First-principles data

[revTPSS] ordered Ba0.25Sr1.75ZnS3 [#6] (remark: doubtful: it includes the strain energy of another functional's geometry): formation energy = -1.7 eV per atom
[PET-MAD-S 1.6 (machine-learned potential)] GeSSe, sheet: lowest optical phonon at the zone centre (negative if imaginary) = 124.2 cm⁻¹
[SevenNet-0 (machine-learned potential)] Rh2O3(II)-type Ga2O3, under biaxial strain of -1.2% in the (001) plane: energy relative to the unstrained cell = 3.311 meV/atom, mean in-plane stress, positive in tension = -4.596 GPa
[PBE+D3(BJ)] GaAlBAs3 [#186]: formation energy = 0.2 eV per atom
[r2SCAN+D3(BJ)] Se [P3121], -1.5% biaxial strain in the (0001) plane (remark: doubtful: it relaxed to a cell whose proportions differ from the given one's by over 8%): energy relative to the unstrained cell = 1.062 meV/atom, mean in-plane stress, positive in tension = -0.326 GPa
[GGA-PBE] zinc vanadium oxide Zn3V2O8 [#64], under biaxial strain of +1.6% in the (100) plane (remark: doubtful): electron effective mass = 3.60 electron masses
[GGA-PBE] cubic perovskite BaRuO3 [#221]: spin polarisation near the Fermi level = 0.16 %
[SevenNet-l3i5 (machine-learned potential)] ZrW3C4 [R-3m]: formation energy = -0.1 eV per atom